Task: estimate the HSEsol result for Pt8NiPd (P4/m) (under biaxial strain of -0.8% in the (001) plane).
Answer: net magnetic moment 0.53 μB per atom

Task: estimate the MACE-MPA-0 (machine-learned potential) result for Pt6AlGe (I-42m).
Answer: volume 15.3 Å³ per atom

Task: estimate the MACE-MPA-0 (machine-learned potential) result for FeCu4S4 (I-42m) (+3% strain along the [001] axis, no transverse cell relaxation).
Answer: energy relative to the unstrained cell 4.183 meV/atom and uniaxial stress, positive in tension 2.623 GPa

Task: estimate the PBEsol result for Ag2InBS4 (I-4) (remark: without LO-TO splitting).
Answer: highest zone-center phonon frequency 606 cm⁻¹

Task: estimate the PBEsol result for GaB2Sb3 (P3m1).
Answer: density of states within about 0.2 eV of the Fermi level 0.136 states/eV per atom

Q: What does HSE06 give for Cd2ScZn (F-43m)?
A: The computed band gap is 0.00 eV.

Q: What does HSE06 give for LaAuGa6 (P4/mmm) (at a pressure of 5 GPa)?
A: The computed band gap is 0.00 eV.

Task: estimate the HSE06 result for Nb3CuAg (I4mm).
Answer: density of states within about 0.4 eV of the Fermi level 0.465 states/eV per atom and energy of mixing from Nb3Cu2 and Nb3Ag2 in the I4/mmm structure 6.708 meV/atom

Q: What does PBEsol give for LaCuOTe (P4/nmm) (on the lattice of AcCuOTe) (remark: doubtful)?
A: The mean electronic relative permittivity is 9.293 and the long-wavelength refractive index (mean over directions) is 3.048.

Task: estimate the PBEsol result for RuCu7 (P4/mmm).
Answer: lowest optical phonon at the zone centre (negative if imaginary) 122.9 cm⁻¹, resistivity from phonons at 300 K (in the basal plane) 20.15 μΩ cm, resistivity from phonons at 300 K (along c) 20.81 μΩ cm, electron-phonon coupling constant λ 0.268 and electrons' mean free path at 300 K 6.235 nm

Task: estimate the TASK result for MgCdHgTe3 (P-4m2).
Answer: computed smallest direct gap 1.609 eV

Q: What does PBEsol give for Ba4Te3Se (Pm-3m)?
A: The computed smallest direct gap is 1.529 eV.